We ran HSE on Fe₂MnMo₃W₃Nb₃ in Imm2, orthorhombic and found that its density of electronic states g(E) within roughly 0.4 eV on either side of the Fermi level is 0.583 states/eV per atom, its electron spin polarization in an energy window around EF is 11.79 % and its largest local magnetic moment (spin contribution) is 3.612 Bohr magnetons. When B₃Al₃P₂Sb₄ in P3m1, trigonal is calculated with GGA-PBEsol, the heat of formation is 0.21 eV/atom. When Zr3FeRh2 in P4/mmm is calculated with HSE03 (remark: doubtful), the volume per atom is 17.6 Å³ per atom. We ran LDA on CdBa₂O₃ in P3̄m1, trigonal and found that its lowest zone-center optical phonon frequency (negative if imaginary) is 67.60 cm^-1. We ran GGA-PBEsol on Cu₂LaSiAs in I4mm, tetragonal (remark: without LO-TO splitting) and found that its ω_max(Γ) is 343 cm^-1. We ran r²SCANh on Ga₂O₃ in R3̄, rhombohedral and found that its calculated bandgap energy is 4.34 eV. In experiments on Ga2O3 (monoclinic, C2/m), the band gap is 4.9 eV. We ran r²SCAN on GaAlW₂S₈ in Cm, monoclinic (+2.25% [010]/[100] shear strain) and found that its elastic strain energy is 1.153 meV atom⁻¹ and its shearing stress is 0.854 GPa. When CuCaP in P6₃/mmc, hexagonal is calculated with PET-MAD-S 1.6 (machine-learned potential), the volume per atom is 18.3 Å³ per atom. When TiCuPtAl in F-43m is calculated with GGA-PBEsol, the bulk modulus B0 is 180 GPa. When CrNb₃C₄ in Pm3̄m, cubic (biaxially strained by +1% in the (001) plane) is calculated with GGA-PBEsol, the volume per atom is 10.7 Å³ per atom. We ran PET-MAD-S 1.6 (machine-learned potential) on Hf₂Ge in I4/mcm, tetragonal and found that its volume per atom is 19.1 Å³ per atom. We ran HSE on InZnAgTi in Cmm2, orthorhombic and found that its calculated bandgap energy is 0.00 eV. When ZnCu₂Br₄ in P4̄2m, tetragonal is calculated with GGA-PBEsol (remark: without LO-TO splitting), the ω_max(Γ) is 207 cm^-1. We ran vdW-DF3-opt2 on Al₄CdSb₄Se in R3m, rhombohedral (remark: doubtful: it includes the strain energy of another functional's geometry) and found that its heat of formation is -0.27 eV/atom. When Pt₃V₅ in P4̄m2, tetragonal is calculated with r²SCAN, the heat of formation is -0.48 eV/atom. When TaTiMg in P4/nmm, tetragonal is calculated with GGA-PBEsol, the single-crystal elastic constant C33 is 87.63 GPa, the single-crystal elastic constant C44 is 65.33 GPa, the directionally averaged bare plasma frequency is 3.714 eV, the bare in-plane plasma frequency ωp,ab is 3.963 eV, the c-axis Drude plasma frequency is 3.158 eV and the bulk resistivity × MFP, directional mean is 12.29 10⁻¹⁶ Ω m².